{"formula": "Fe2B7", "sg": "Pbam", "xc": "r²SCAN", "intraband plasma frequency [eV]": 1.43, "rms electron group velocity at EF [×10⁵ m/s]": 1.78, "interconnect figure of merit ρλ [×10⁻¹⁶ Ω m²]": 47.2, "smallest principal plasma frequency [eV]": 1.01, "ωp,max [eV]": 1.62, "resistivity–mean free path product along the best axis [×10⁻¹⁶ Ω m²]": 35.6}